First-principles data

CoZnBr4, atomically thin sheet | MS2 | maximum local spin moment: 2.509 μB